Simulation summary

According to PBE, Ta$_2$CuAl in Pmmm has a polycrystalline P-wave velocity of 4.670 km/s, a S-wave velocity of the polycrystalline material of 2.396 km/s and a Debye temperature from elastic constants of 317.1 K. According to PBEsol, Ca$_3$ZnSe$_4$ in Pm$\bar{3}$m has a polycrystalline P-wave velocity of 4.743 km/s, a S-wave velocity of the polycrystalline material of 2.721 km/s and a Debye temperature from elastic constants of 312.5 K.